Simulation summary

formula, space group, method, result
MnFeCo4Ga2, "P4/mmm, #123", LDA, average DOS within approximately ±0.2 eV of the Fermi level 0.406 states/eV per atom; spin polarisation near the Fermi level 69.86 %; modulus of rigidity (Hill average) 96.66 GPa; polycrystalline Young's modulus (Hill) 255.7 GPa; elastic stiffness coefficient c11 416.7 GPa; elastic stiffness coefficient c12 95.22 GPa
MnGa2, "P4/mmm, #123", r²SCAN+SOC, average DOS within approximately ±0.2 eV of the Fermi level 0.399 states/eV per atom; maximum spin magnetic moment on a single atom 2.508 Bohr magnetons; maximum absolute site-resolved orbital moment m_orb 0.002 Bohr magnetons
Hf6Bi2As, "P-62m, #189", HSE06, average DOS within approximately ±0.2 eV of the Fermi level 0.474 states/eV per atom
Pb3CdSe4, P4/mmm, WC, average DOS within approximately ±0.2 eV of the Fermi level 0.025 states/eV per atom